[HSE06 on r2SCAN geometries] 4H-SiC (P63mc) with Pb on 6.25% of the Si sites (3.0×10²¹ cm⁻³), periodic array of neutral dopants, site beside 4 C (hexagonal), at the undoped r2SCAN lattice, site symmetry 3m, no spin-orbit coupling (remark: not checked against measurements; another form is close in energy, and other methods may prefer it): ΔE of the fourth-lowest split CBM level relative to the undoped CBM = 0.486 eV, spectral-weight fraction of the fourth-lowest CBM-derived level = 10 %
[TASK on r2SCAN geometries] S-doped 4H-SiC (P6₃mc, 3.0×10²¹ cm⁻³, 6.25% of C sites substituted), ordered array of neutral impurities on hexagonal (h) sites, 4 nearest-neighbor Si, pure host's r2SCAN lattice, local symmetry 3m, spin-orbit coupling neglected (remark: not checked against measurements; the structure may be peculiar to so small a cell; another form is close in energy, and other methods may prefer it; the conduction band edge is ill-defined): ΔE of the fourth-lowest split CBM level relative to the undoped CBM = 0.399 eV, spectral-weight fraction of the fourth-lowest CBM-derived level = 21 %
[LAK on r2SCAN+rVV10 geometries] 2H-MoS2 (P63/mmc) with Tc on 4.17% of the Mo sites (7.7×10²⁰ cm⁻³), bulk layered crystal, periodic array of neutral dopants, at the undoped r2SCAN+rVV10 lattice, site symmetry mm2, no spin-orbit coupling (remark: not checked against measurements; another form is close in energy, and other methods may prefer it; the conduction band edge is ill-defined): shift on doping of the fourth-lowest level into which the conduction band edge splits (minority spin) = 0.127 eV, spectral weight of the fourth-lowest level into which the conduction band edge splits (minority spin) = 8 %